First-principles data

At the r²SCAN level, rhombohedral Li₂MgPd₄Al (space group R3̄m) shows a ΔE_f of -0.7 eV per atom.